DFT results

Ag2Sr [P6/mmm, No. 191] / PBEsol+D3(BJ) / density of states within about 0.2 eV of the Fermi level 0.349 states/eV per atom / mean Fermi velocity 7.357 10⁵ m/s
CoFePt4 [P2_1/m, No. 11] / PBEsol+DMFT / calculated band gap 0.00 eV
C4H6N4O3Se2 [P-1], -1.6% biaxial strain in the (100) plane / r²SCAN+D3(BJ) / longest distance from O to its first shell of neighbours 1.614 Å
Al2Ba3GaIr3Sr3 [Cm, No. 8], uniaxial strain ε = +0.8% along [010] / MACE-MPA-0 (machine-learned potential) / volume 35.5 Å³/atom
Hf2O6PbSr [Imm2, No. 44], -0.75% equibiaxial strain in (100) / DFT (PBEsol) / onset of strong absorption (10 per μm) 3.873 eV / reflectance at 589 nm 17.94 % / refractive index at 589 nm 2.470 / extinction coefficient at 589 nm 0.000 / refractive index at 193 nm 2.330 / extinction coefficient at 193 nm 1.894
InPu2Si [P4/mmm, No. 123] / BEEF-vdW (remark: not the ground state) / volume 24.1 Å³/atom
AlGeHf [Cmcm, No. 63] / PET-OMat-S (machine-learned potential) / volume 18.1 Å³/atom
ordered MgS0.25Se0.5Te0.25 [C222, No. 21], +1.6% uniaxial deformation along [001], cell otherwise fixed / DFT (PBEsol) / mean electron effective mass 0.20 m_e
BaO6Ta2 [C2/m, No. 12] / DFT-LDA (remark: doubtful: it includes the strain energy of another functional's geometry) / formation energy -3.27 eV/atom
9R-BaGeO3 [R-3m] / BLYP / bulk modulus 94 GPa
Fe5Ta4Ti [P4/mmm, No. 123], -1.2% equibiaxial strain in (001) / PBEsol+DMFT / calculated band gap 0.00 eV
W2MoS5Te [P3m1] / sX-LDA / calculated smallest direct gap 1.139 eV
ordered Ga0.75Al0.25As [Cm, No. 8] / DFT-LDA / formation energy -0.36 eV/atom
Ag2HfSe3 [C2/m, No. 12], at 1 gigapascals / HSE06 hybrid DFT / calculated smallest direct gap 1.597 eV
Bi4CdGa4Se [R3m, No. 160] / MS-PBEl / calculated band gap 0.00 eV
ordered TaW0.5Mo2.5 [I4/mmm, No. 139] / r2SCAN meta-GGA / density of states within about 0.2 eV of the Fermi level 0.468 states/eV per atom / shear modulus (Hill average) 118.0 GPa / Young's modulus (Hill average) 308.1 GPa / elastic constant C11 411.7 GPa / elastic constant C12 218.4 GPa / elastic constant C13 159.8 GPa
Ge3TaTiV [Imm2, No. 44], at 10 gigapascals / DFT (PBEsol) / volume 15.6 Å³/atom
HfInPd2 [P4/mmm, No. 123], uniaxial strain ε = +1.5% along [100] / LDA (VWN) / density of states within about 0.2 eV of the Fermi level 0.520 states/eV per atom / mean Fermi velocity 4.073 10⁵ m/s
ordered InAs0.5P0.5 [P4/mmm, No. 123], +1.5% shear deformation between [001] and [110] / r2SCAN meta-GGA (remark: doubtful: the k-mesh, or the interpolation on it, may be too coarse) / energy relative to the unstrained cell 0.194 meV/atom / shear stress 0.288 GPa
Al2O4Zn spinel, uniaxial strain ε = -0.5% along [110] / DFT (PBEsol) / mean electron effective mass 0.35 m_e
AcFeH6Li [P3m1, No. 156] / PET-OMat-S (machine-learned potential) / volume 9.9 Å³/atom
alpha-SnO [P4/nmm], -2.4% uniaxial strain along [110] / MVS / density of states within about 0.2 eV of the Fermi level 0.054 states/eV per atom
Cd2PTi6 [P-62m, No. 189], fixed Ti6Ga2P cell / MGGAC / density of states within about 0.2 eV of the Fermi level 1.280 states/eV per atom
CaS3Sn [Cmcm, No. 63] / r2SCAN meta-GGA / density 3.904 g/cm³ / mean distance to the nearest neighbour 2.607 Å / lattice constant a 3.750 Å / lattice constant b 12.37 Å / lattice constant c 9.350 Å / mean distance from the Ca site to its 8 nearest neighbours 2.971 Å
Ca2CdPSb [Cmc2_1, No. 36], uniaxial strain ε = -0.5% along [100] / HSE06 hybrid DFT / calculated smallest direct gap 1.386 eV
La2Ni17 [R-3m, No. 166] / HSE06 hybrid DFT (remark: doubtful: it includes the strain energy of another functional's geometry) / formation energy -0.16 eV/atom
Co3Zn4 [R-3m, No. 166], fixed Ir3Zn4 cell / r2SCAN meta-GGA / mean distance to the nearest neighbour 2.530 Å / mean distance from the Co site to its first shell of neighbours 2.688 Å
F5GaHg [Immm, No. 71] / r²SCANh / calculated band gap 3.61 eV
GeO3Si [P2/c, No. 13] / SevenNet-0 (machine-learned potential) / bulk modulus 37 GPa
CsCoCl3 [P63/mmc], +1.5% biaxial strain in the (0001) plane / r2SCAN meta-GGA / strain normal to the (0001) plane -0.359 %
L12-ordered CoPt3, uniaxial strain ε = +0.5% along [001] / LDA+SOC / density of states within about 0.2 eV of the Fermi level 1.419 states/eV per atom / largest spin moment on one atom 1.727 μB / largest orbital moment on one atom, in size 0.056 μB; vs measured: unstrained CoPt3 (L1_2 ordered, Pm-3m): ordered moment = 1.64 μB (for Co, bulk, chemically ordered, polarized neutron scattering)
Pb5SrTe6 [C2/m, No. 12] / HSE06 hybrid DFT (remark: doubtful: it includes the strain energy of another functional's geometry) / formation energy -0.71 eV/atom